{"formula": "wurtzite GaN", "case": "complex of an indium substitutional on gallium and a boron substitutional on gallium, charge +1, spin 1/2, about C1 symmetry, nucleus: Ga with 4 N at 1.93 to 1.95 Å, 1.93 Å from the atom with the most spin, the higher in isotropic coupling's size of 2 such", "xc": "PBEsol on HSE06 geometries", "⁶⁹Ga quadrupolar coupling constant CQ [MHz]": 11.5, "spin density integrated over the atom's Voronoi cell [electrons]": -0.001}